{"formula": "Zr3Co2Rh", "sg": "P4/mmm", "xc": "DFT (r2SCAN)", "volume [Å3/atom]": 16.9}